Calculated properties

Crystal; Space group; Case; Theory; Remark; Result; measured
SnZnSeTe; P6_3mc, #186; -; rVV10; -; "C13 11.88 GPa; C33 36.24 GPa; C44 5.10 GPa; Voigt-Reuss-Hill Poisson ratio ν_VRH 0.311"; -
AuCuAsO4; I-4, #82; -; MACE-MPA-0 (machine-learned potential); -; enthalpy of formation -0.76 eV atom⁻¹; -
Cu2SiTe3; Imm2, #44; -; PBEsol; -; "wavenumber of the lowest-lying optical phonon at the Brillouin zone centre (negative if imaginary) 46.21 cm^-1; κl,avg (300 K) 10.12 W m-1 K-1; Tr(κL)/3 at 300 K with zero isotopic mass variance 10.40 W m-1 K-1"; -
Ti3HfCu2; P4/mmm; -; HSE06; -; enthalpy of formation -0.01 eV atom⁻¹; -
Bi4Sb2S3; P-3m1, #164; -; sX-LDA; -; electron effective mass m* 0.10 m_e; -
Ti2SSe2Te; P3m1; -; rVV10; -; "D(E) averaged from about 0.2 eV below to about 0.2 eV above EF 0.412 states/eV per atom; VRH shear modulus G 20.85 GPa; Hill Young's modulus EH 52.53 GPa; C11 99.08 GPa; C12 26.50 GPa; C13 15.50 GPa"; -
BaAuZn2Si; I4mm; -; SCAN; -; D(E) averaged from about 0.2 eV below to about 0.2 eV above EF 0.339 states/eV per atom; -
CaTlO6I; P312; -; LDA; -; V/N 14.1 A^3/atom; -
PbS2; Pa-3; -; PBEsol; -; V/N 26.8 A^3/atom; -
Co3Si; P6_3/mmc, #194; +2% biaxial strain in the (10-10) plane; r2SCAN; without LO-TO splitting; top zone-centre optical mode 358 cm^-1; -
A15 trichromium silicide; -; -; r2SCAN; -; "unit cell dimension a 4.480 Å; calculated density 6.800 g/cm^3; average nearest-neighbour interatomic distance 2.306 Å"; a = 4.564 Å (A15, X-ray diffraction), density 6.5 g/cm³ (A15)
CaMg2P2O8; P-3, #147; -; HSE06; -; wavenumber of the lowest-lying optical phonon at the Brillouin zone centre (negative if imaginary) 100.3 cm^-1; -
Li2SrPbAs2; P-3m1, #164; -; PBEsol; -; "wavenumber of the lowest-lying optical phonon at the Brillouin zone centre (negative if imaginary) 57.11 cm^-1; strong-absorption edge at α = 10 × 10⁴ cm⁻¹ 1.102 eV; optical reflectivity at a wavelength of 589 nm 57.16 %; RI at 589 nm 4.421; 589 nm extinction coefficient 3.449; RI at 193 nm 1.127"; -
Pt3Zn2Sb; P-3m1, #164; on the lattice of Rh3Zn2Sb; r2SCAN; -; "average nearest-neighbour interatomic distance 2.571 Å; first-shell ⟨d⟩ at the Pt site 2.812 Å"; -
NiNO2F6; Cmmm, #65; at 1.5 GPa; optB86b-vdW; -; calculated Eg 0.00 eV; -
ScPdAg; P6_3/mmc, #194; -; PBEsol; -; "D(E) averaged from about 0.2 eV below to about 0.2 eV above EF 0.656 states/eV per atom; Drude plasma energy ħω_p averaged over directions 5.132 eV; ωp (basal plane) 5.262 eV; Drude plasma frequency for light polarized along c 4.861 eV; directionally averaged resistivity–mean free path product 10.80 10⁻¹⁶ Ω m²; basal-plane ρλ 9.762 10⁻¹⁶ Ω m²"; -
Ta3ZrW2; P4/mmm; +3% uniaxial strain along [001], other dimensions held; r2SCAN; -; "D(E) averaged from about 0.2 eV below to about 0.2 eV above EF 0.943 states/eV per atom; E_strained − E_unstrained 13.10 meV atom⁻¹; σ_uniaxial (tensile > 0) 7.564 GPa"; -
Sc2Sn; I4/mmm, #139; -; PBEsol; -; enthalpy of formation -0.46 eV atom⁻¹; -
Hf4O2AsTe; P-6m2, #187; -; SevenNet-l3i5 (machine-learned potential); doubtful: it relaxed to a cell whose proportions differ from the given one's by over 8%; "VRH shear modulus G 40.58 GPa; Hill Young's modulus EH 111.9 GPa; C11 291.3 GPa; C12 190.9 GPa; C13 129.3 GPa; C33 129.9 GPa"; -
ordered Zn0.25Hg0.75Se0.5Te0.5; Cmm2, #35; -; r2SCAN; -; enthalpy of formation -0.32 eV atom⁻¹; -
MgMo2Au3; P4/mmm, #123; on the lattice of MgMo2Rh3; r2SCAN; -; "D(E) averaged from about 0.2 eV below to about 0.2 eV above EF 0.659 states/eV per atom; Drude plasma energy ħω_p averaged over directions 6.030 eV; ωp (basal plane) 6.925 eV; Drude plasma frequency for light polarized along c 3.631 eV; directionally averaged resistivity–mean free path product 8.518 10⁻¹⁶ Ω m²; basal-plane ρλ 6.533 10⁻¹⁶ Ω m²"; -
Pb5SnS5Te; P3m1, #156; -; optB88-vdW; without LO-TO splitting; top zone-centre optical mode 230 cm^-1; -
AuLi; Pmma, #51; -; PET-MAD-S 1.6 (machine-learned potential); doubtful; maximum phonon frequency at Γ (simulation cell) 350.6 cm^-1; -
Ti2GeO6; P-31m, #162; -; MACE-MPA-0 (machine-learned potential); without LO-TO splitting; top zone-centre optical mode 700 cm^-1; -
VMoGe4; C2/m, #12; -; PET-OMAD-S (machine-learned potential); -; "VRH shear modulus G 115.8 GPa; Hill Young's modulus EH 277.6 GPa; Voigt-Reuss-Hill Poisson ratio ν_VRH 0.199; vL (polycrystal) 6.081 km s⁻¹; isotropic aggregate VS 3.728 km s⁻¹; elastic-constant Debye temperature TD 502.1 K"; -
LiYPtSi; F-43m; -; r²SCAN50; -; calculated Eg 3.13 eV; -
HfZr2O; Cmmm, #65; -; PBEsol; without LO-TO splitting; top zone-centre optical mode 534 cm^-1; -
ordered In0.6Al0.4As0.2Sb0.8; R3m, #160; -1% biaxial strain in the (0001) plane; PBEsol; -; wavenumber of the lowest-lying optical phonon at the Brillouin zone centre (negative if imaginary) 26.64 cm^-1; -
Fe3NiB2; Fmm2, #42; -; PBEsol+DMFT; -; "largest lasting magnetic moment of any d shell in the paramagnetic regime 1.414 μ_B; largest equal-time local magnetic moment of any d shell 2.139 μ_B; quasiparticle mass enhancement 2.621"; -
VCu2Pd; I4/mmm, #139; -; r²SCAN+SOC; -; V/N 12.7 A^3/atom; -
RbAgTl2BrCl3; Pm, #6; on the lattice of RbKTl2BrCl3; r2SCAN; -; "wavenumber of the lowest-lying optical phonon at the Brillouin zone centre (negative if imaginary) 17.69 cm^-1; ⟨ε∞⟩ 3.292; polarization-averaged long-wavelength refractive index 1.815"; -
MgPt2Al; P4/mmm, #123; -; PET-OMAD-S (machine-learned potential); -; "VRH shear modulus G 72.02 GPa; Hill Young's modulus EH 188.4 GPa; C11 249.7 GPa; C12 115.8 GPa; C13 132.8 GPa; C33 212.5 GPa"; -